formula  symmetry  functional  remark  enthalpy of formation [eV per atom]
rhombohedral Al$_7$As$_2$Sb$_5$  R3m  HSE06 hybrid DFT  -  -0.35
orthorhombic scandium monosilicide  Pnma  HSE06 hybrid DFT  doubtful: it includes the strain energy of another functional's geometry  -0.89
orthorhombic MoSSe$_3$W  Pmn2$_1$  DFT-LDA  doubtful: it includes the strain energy of another functional's geometry  -0.76
tetragonal AlCaGaS$_4$  P4/nbm  BLYP  -  -1.33
rhombohedral BrHOTh  R$\bar{3}$m  DFT-LDA  -  -2.55
monoclinic InSbSeTe$_2$  C2/m  r2SCAN+D3(BJ)  -  -0.35
Y2VAsO8  I-4m2  r2SCAN meta-GGA  -  -3.00
tetragonal CuO$_4$Sr$_2$Zn  P4/mmm  HSE06 hybrid DFT  -  -1.77
cubic Cr$_3$Ru$_4$V  Im$\bar{3}$m  PET-OMat-S (machine-learned potential)  -  0.08
rhombohedral CdMgSe$_5$Zn$_3$  R3m  r2SCAN+D3(BJ)  doubtful: it includes the strain energy of another functional's geometry  -0.92
Ge2BiGaSe5  Cm  DFT (PBEsol)  -  -0.28
tetragonal NSc$_2$Sn$_2$Y$_2$  I4/mmm  BEEF-vdW  -  -1.08
rhombohedral Ga$_2$SeTe  R$\bar{3}$m  BEEF-vdW  -  -0.27
monoclinic HgSSe$_2$TeZn$_3$  Pm  r2SCAN+D4  doubtful: it includes the strain energy of another functional's geometry  -0.60
TiSiC2  R3m  DFT (PBEsol)  -  -0.09
orthorhombic O$_5$RuW  Amm2  r2SCAN meta-GGA  -  -1.69
triclinic CuHgNaSSe$_3$Si  P1  DFT (PBEsol)  -  -0.47
rhombohedral As$_3$GaIn$_6$P$_4$  R3m  SevenNet-l3i5 (machine-learned potential)  -  -0.24
LaNiRuGe2  I-4m2  DFT (PBEsol)  -  -0.67
tetragonal AgAuPb$_4$  P4/mmm  HSE06 hybrid DFT  -  0.04
tetragonal AgTiZr$_2$  P4$_2$/mmc  MS-B86bl  doubtful: it includes the strain energy of another functional's geometry  -0.02
orthorhombic Al$_6$AsP$_5$  C222  MS2  doubtful: it includes the strain energy of another functional's geometry  -0.74
tetragonal C$_2$CrMoTaV  P4mm  LAK  -  -0.20
trigonal CdS$_4$Se$_4$Zn$_7$  P3m1  DFT (PBEsol)  -  -0.70